Computed values

## Cu12Al3Ge (space group P4/mmm)
r2SCAN results
plasma frequency: 7.61 eV
r.m.s. Fermi speed: 9.96 ×10⁵ m/s
bulk resistivity × electron mean free path: 8.68 ×10⁻¹⁶ Ω m²
smallest principal plasma frequency: 7.30 eV
ħω_p (max): 7.77 eV
best-axis ρλ: 8.30 ×10⁻¹⁶ Ω m²

## Y2Rh3ZnSi4 (space group P-4m2)
r2SCAN results
plasma frequency: 4.41 eV
r.m.s. Fermi speed: 5.03 ×10⁵ m/s
bulk resistivity × electron mean free path: 13.6 ×10⁻¹⁶ Ω m²
smallest principal plasma frequency: 2.81 eV
ħω_p (max): 5.03 eV
best-axis ρλ: 10.7 ×10⁻¹⁶ Ω m²